Computed values

Task: estimate the r2SCAN result for an ordered substitutional alloy with Sc occupying 1/8 of the Ti sites in TiN in Fm-3m (neutral Ti7ScN8 cell of symmetry Fm-3m, in tension along [100], other stresses relaxed).
Answer: volume change (at 1% tensile strain) 0.7 %, volume change (at 2.5% tensile strain) 1.6 %, volume change (at 5% tensile strain) 3.3 %, volume change (at 7.5% tensile strain) 5.0 %, volume change (at 10% tensile strain) 6.8 % and volume change (at 12.5% tensile strain) 8.5 %

Q: What does r2SCAN give for tetragonal Sn in I41/amd (white-tin-type structure, (010)[001] shear, other stresses relaxed)?
A: The volume change (at 1.4% shear strain) is 0.0 %, the volume change (at 3.5% shear strain) is 0.1 %, the volume change (at 5.2% shear strain) is 0.1 %, the volume change (at 6.1% shear strain) is 0.2 %, the volume change (at 7% shear strain) is 0.2 % and the volume change (at 7.4% shear strain) is 0.3 %.

Task: estimate the r2SCAN result for cubic CuPd in Pm-3m (shear plane (110), shear direction [1-11], remaining stresses zero) (remark: past the first instability in r2SCAN).
Answer: volume change (at 7% shear strain) 0.1 %, volume change (at 7.9% shear strain) 0.1 %, volume change (at 8.8% shear strain) 0.1 %, volume change (at 10.5% shear strain) 0.2 %, volume change (at 11.4% shear strain) 0.2 % and volume change (at 11.8% shear strain) 0.2 %

Task: estimate the r2SCAN result for cubic ZrN in Fm-3m (compressive loading in the [111] direction, uniaxial stress state).
Answer: volume change (at 12% compressive strain) -5.0 %, volume change (at 14% compressive strain) -5.7 %, volume change (at 16% compressive strain) -6.4 %, volume change (at 18% compressive strain) -6.9 %, volume change (at 20% compressive strain) -7.2 % and volume change (at 22% compressive strain) -7.4 %